Computed values

compound & symmetry & case & method & result \\
\hline
Ga2ScInO6 & No. 146 & -2% biaxial strain in the (0001) plane & PET-OMat-S (machine-learned potential) & strain energy E_s 10.56 meV per atom; avg. in-plane stress (+ = tension) -7.641 GPa \\
ordered Mg0.5Zn0.5Se & No. 166 & +1% uniaxial strain along [0001] & PET-OMat-S (machine-learned potential) & strain energy E_s 0.542 meV per atom; uniaxial normal stress (compression negative) 0.862 GPa \\
ordered Hf0.5Zr0.5O2 & No. 50 & +2% biaxial strain in the (100) plane, other dimensions held & DFT (PBE) & strain energy E_s 10.37 meV per atom; avg. in-plane stress (+ = tension) 7.168 GPa \\
K2NiAs2 & No. 63 & +1.2% biaxial strain in the (100) plane & DFT-LDA & strain energy E_s 1.294 meV per atom; avg. in-plane stress (+ = tension) 0.759 GPa \\
W2MoSi6 & No. 21 & +4.5% uniaxial strain along [100], other dimensions held & DFT (PBE) & strain energy E_s 31.27 meV per atom; uniaxial normal stress (compression negative) 15.35 GPa \\
ordered LiCl0.5Br0.5 & No. 156 & +2% biaxial strain in the (0001) plane, other dimensions held & revPBE+D3(BJ) & strain energy E_s 2.793 meV per atom; avg. in-plane stress (+ = tension) 1.057 GPa \\
TiSi & Cmmm & -3.6% uniaxial strain along [001], other dimensions held & MACE-MPA-0 (machine-learned potential) & strain energy E_s 16.75 meV per atom; uniaxial normal stress (compression negative) -10.91 GPa \\
Pb6S3SeTe2 & C2/m & +1% biaxial strain in the (100) plane, other dimensions held & DFT-LDA & strain energy E_s 2.342 meV per atom; avg. in-plane stress (+ = tension) 1.328 GPa \\
ordered Mg0.75Zn0.25S0.5Se0.5 & No. 139 & +2.25% uniaxial strain along [100], other dimensions held & MACE-MPA-0 (machine-learned potential) & strain energy E_s 3.560 meV per atom; uniaxial normal stress (compression negative) 2.551 GPa \\
ordered Sn0.5Ge0.5Se & No. 26 & -1.5% uniaxial strain along [100] & DFT-LDA & strain energy E_s 1.081 meV per atom; uniaxial normal stress (compression negative) -0.974 GPa \\
ordered In0.5Al0.5Bi & No. 115 & +0.8% biaxial strain in the (001) plane & DFT (PBE) & strain energy E_s 0.710 meV per atom; avg. in-plane stress (+ = tension) 0.388 GPa \\
hcp Au & P63/mmc & +1.6% biaxial strain in the (11-20) plane, other dimensions held & PET-OMat-S (machine-learned potential) & strain energy E_s 7.343 meV per atom; avg. in-plane stress (+ = tension) 3.933 GPa \\